Calculated properties

1. Th2N2Te (I4/mmm): DD-r2SCANH with spin-orbit coupling excess of the least direct gap over the band gap by DD-r2SCANH 0.06 eV
2. Ru5ZnAl7 (Cmmm): r2SCAN, from the Fermi surface mean plasma frequency 3.77 eV
3. NbO(AsO4) (Pna21): DFT-r2SCAN density 3.83 g/cm³, energy above competing phases 7 meV/atom, cohesive energy 5.46 eV/atom
4. CsReO4 (Pbcn): r2SCAN+rVV10 bulk modulus 16 GPa
5. Mg3Mo2O9 (Pnma): HSEsol computed least direct gap 5.29 eV, computed band gap with spin-orbit coupling 5.26 eV, density 3.49 g/cm³, energy above competing phases 24 meV/atom
6. Ba4Sr4Y4Al3SiO17N2F (Cm): DFT-r2SCAN shear modulus 71 GPa, Young's modulus 176 GPa
7. Mg3MoO6 (11-20) surface (R-3): DFT-r2SCAN surface energy 1.04 J/m²
8. Fe4GaB4 (P-4m2), elements: metals: DFT-r2SCAN energy of the cheapest swap of two unlike atoms 1.48 eV
9. LiGdAg3Ir3(SO4)8 (100) surface (C2): DFT-r2SCAN (remark: perhaps lowered by a distortion) surface energy 0.54 J/m²
10. Dy5Lu3Ir2Al2 (F-43m): DFT-r2SCAN density 9.95 g/cm³, states at Fermi level 0.49 per eV per atom
11. Ti2Ag3C (0001) surface (P-3m1): the study of adsorption in HSE06 (starting from r2SCAN's structures) (remark: on one of two sides that nearly tie) adsorption energy of O by HSE06 2.67 eV
12. HfGe (Fm-3m), compare: mixture: PBEsol against the same mixture relaxed again energy in PBEsol above the mixture of its competing phases 80 meV per atom